| Crystal | Symmetry | System | Theory | Remark | Result |
|---|---|---|---|---|---|
| ScAl | Pm-3m | suspended (111)-oriented film, 0.68 nm in thickness,, 7 atomic layers thick, Al-terminated top and bottom, current in the [10-1] direction at 300 K | RPBE on rescaled r2SCAN geometries | not checked against measurements | conductance per unit width in the ballistic limit 3.17 G₀/nm; area-specific ballistic conductance G<sub>bal</sub>/A 0.357 ×10¹⁵ S/m²; conductance per unit cross section relative to bulk in the ballistic limit 0.920; CRTA conductivity divided by the bulk value at identical τ 0.623 |
| a-InGaO (In:Ga = 1:5) | - | O atom (bonded to 1 In and 2 Ga; 2.88 Å from the defect) at interstitial H (charge +1; as a hydroxyl; nearest metals Ga at 2.3 Å, Ga at 2.5 Å, In at 2.5 Å, Ga at 2.6 Å and Ga at 3.0 Å) | DFT-r2SCAN | such values missed their lab check; a learned potential made the glass | ¹⁷O quadrupolar coupling constant C_Q 4.06 MHz; asymmetry η<sub>Q</sub> of the quadrupole coupling tensor 0.16 |